DFT results

With r2SCAN+D4, we obtain for zirconium ditelluride (ZrTe2) (P63mc, no. 186) a density of 5.96 g/cm³, an energy above competing phases of 7 meV/atom and a states at Fermi level of 0.19 per eV per atom. As measured, ZrTe2 (P-3m1) has a density of 6.38 g/cm³.

With DFT-LDA, we obtain for molybdenum monocarbide (MoC) (I41md, no. 109) a density of 8.96 g/cm³, an energy above competing phases of 21 meV/atom and a states at Fermi level of 0.19 per eV per atom. Measurements on MoC (WC type, P-6m2) find a density of 8.774 g/cm³ (298 K, theoretical, from lattice constants).

Calculations on W2Ga3Ag3O12 (Ia-3d, no. 230) with r2SCAN meta-GGA yield a density of 7.26 g/cm³, an energy above competing phases of 99 meV/atom and a cohesive energy of 5.04 eV/atom.

With GGA-PBEsol, we obtain for Mo5UY35LaO72 (P1, no. 1) a density of 5.57 g/cm³ and an energy above competing phases of 17 meV/atom.

With r2SCAN+rVV10, we obtain for Sn2SrS3 (Imm2, no. 44) a density of 4.52 g/cm³, an energy above competing phases of 69 meV/atom and a cohesive energy of 4.11 eV/atom.

With r2SCAN+rVV10, we obtain for barium disilicide (BaSi2) (P6/mmm, no. 191) a density of 4.31 g/cm³, an energy above competing phases of 41 meV/atom, a cohesive energy of 4.38 eV/atom and a states at Fermi level of 0.60 per eV per atom. Experimentally, BaSi2 (orthorhombic BaSi2 type, Pnma) has a density of 3.54 g/cm³.

With r2SCAN+rVV10, we obtain for NiBa4O6 (R-3c, no. 167) a density of 6.39 g/cm³, an energy above competing phases of 52 meV/atom and a cohesive energy of 5.20 eV/atom.

Calculations on KGeTaO5 (Pnna, no. 52) with r2SCAN meta-GGA yield a density of 5.01 g/cm³, an energy above competing phases of 8 meV/atom and a cohesive energy of 5.87 eV/atom.

Calculations on CaVO5P (C2/c, no. 15) with r2SCAN+U yield a density of 3.66 g/cm³ and an energy above competing phases of 13 meV/atom.

With r2SCAN+rVV10, we obtain for Cu5Li4NaTe5 (I-4, no. 82) a density of 5.82 g/cm³ and a cohesive energy of 3.30 eV/atom.

Calculations on Be2VC2 (P-3m1, no. 164) with r2SCAN meta-GGA yield a density of 4.04 g/cm³, an energy above competing phases of 88 meV/atom, a cohesive energy of 5.83 eV/atom and a states at Fermi level of 0.23 per eV per atom.

With r2SCAN meta-GGA, we obtain for M-YTaO4 (C2/c) a density of 7.54 g/cm³, an energy above competing phases of -62 meV/atom and a cohesive energy of 7.47 eV/atom. Experiment gives YTaO4 (phase not stated) a density of 7.5 g/cm³ (Nb-activated phosphor).

Calculations on Y7NiPd2H (Cmc21) with r2SCAN meta-GGA yield a density of 5.58 g/cm³, a cohesive energy of 4.48 eV/atom and a states at Fermi level of 1.066 per eV per atom.

With r2SCAN+U, we obtain for VCuO3 (C2/c, no. 15) a density of 4.51 g/cm³ and an energy above competing phases of 49 meV/atom.

Calculations on tungsten carbide (WC) (P63/mmc, no. 194) with r2SCAN meta-GGA yield a density of 15.90 g/cm³, a cohesive energy of 7.73 eV/atom and a states at Fermi level of 0.217 per eV per atom. When WC (hexagonal, P-6m2) is measured, the cohesive energy is 8.31 eV per atom (atomization energy from thermochemical data at 298 K). When WC (simple hexagonal, P-6m2) is measured, the density is 15.7 g/cm³.

Calculations on NaTbMgZr2B5 (P-3m1) with r2SCAN+rVV10 yield a density of 5.03 g/cm³, an energy above competing phases of 36 meV/atom and a states at Fermi level of 0.28 per eV per atom.

With r2SCAN meta-GGA, we obtain for LaY7N8 (Fm-3m) a density of 5.97 g/cm³, an energy above competing phases of 34 meV/atom and a cohesive energy of 6.31 eV/atom.

With r2SCANh, we obtain for Al2RuCa (Cmcm, no. 63) a density of 4.06 g/cm³ and an energy above competing phases of 182 meV/atom.

Calculations on Cu2Ba2Te (R-3m, no. 166) with r2SCAN meta-GGA yield a density of 5.50 g/cm³, an energy above competing phases of 123 meV/atom, a cohesive energy of 3.57 eV/atom and a states at Fermi level of 0.33 per eV per atom.

Calculations on GaBe2LiSe4 (I-4, no. 82) with r2SCAN meta-GGA yield a density of 4.32 g/cm³, an energy above competing phases of 32 meV/atom and a cohesive energy of 3.73 eV/atom.

Calculations on W2Co2Rb4N7 (P-1, no. 2) with r2SCAN meta-GGA yield a density of 5.28 g/cm³, an energy above competing phases of 86 meV/atom and a cohesive energy of 4.51 eV/atom.

With r2SCAN meta-GGA, we obtain for Zn2Ta9 (P-1, no. 2) a density of 15.30 g/cm³, an energy above competing phases of 86 meV/atom, a cohesive energy of 6.75 eV/atom and a states at Fermi level of 0.98 per eV per atom.

Calculations on Mg3Si4O12 (P-1, no. 2) with r2SCAN+rVV10 yield a density of 2.77 g/cm³, an energy above competing phases of 110 meV/atom and a cohesive energy of 5.94 eV/atom.

With r2SCAN meta-GGA, we obtain for WMgN2 (P-6m2, no. 187) (NM calculation) a density of 9.95 g/cm³ and a cohesive energy of 5.77 eV/atom.